Computed values

Ga2ZrBr6 (space group P2_1/c, no. 14)
functional: r²SCAN+rVV10
remark: the crystal is unstable
ΔE for Br(s) release: 1.14 eV per atom

AlTeBr (space group Pnma, no. 62)
functional: r²SCAN+D4
ΔE for Br(s) release: 1.69 eV per atom
relative mass loss Δm/m0 for the first Br removal step: 22.7 %

TaTe2Br6 (space group P-1, no. 2)
functional: r²SCAN+rVV10
remark: the crystal is unstable
ΔE for Br(s) release: 0.45 eV per atom